Calculated properties

orthorhombic perovskite GaPrO₃ | HSE (remark: 4f levels left out) | calculated least direct gap 5.64 eV | calculated band gap with spin-orbit coupling 5.60 eV